Compound  Symmetry  System  Functional  Remark  Surface energy per unit area [J/m²]
(2 1 0) InTe3 surface  Im-3m  -  r2SCAN+rVV10  -  0.3
(1 0 0) BiLiO2 surface  Iba2  -  r²SCAN  -  0.1
(0 1 0) S5SeTi3 surface  Pmn2_1  different surface termination  r2SCAN+rVV10  -  0.3
MgSiAs2  P-42c  (102) surface  r²SCAN  may be polar  0.7
(1 0 0) AsPdSb surface  P2_13  -  r²SCAN  -  0.7
(11-20) GaInS2 surface  P6_3mc  -  r2SCAN+rVV10  -  0.8
Ru3IrSb9Te3  R3  (11-20) surface  r²SCAN  -  0.9
(30-32) AuGaMg surface  P-62m  -  r2SCAN+rVV10  -  1.1
(1 0 0) As2SiZn surface  P-4m2  -  r2SCAN+rVV10  may be polar  0.9
(1 1 -1) AcGaO6SrTi surface  P2_1/m  -  r²SCAN  -  1.3
(1 1 1) CaHgSi surface  F-43m  -  r2SCAN+rVV10  -  0.7
(2 0 1) BrCl2In2 surface  P4/mmm  -  r2SCAN+rVV10  perhaps lowered by a distortion  0.0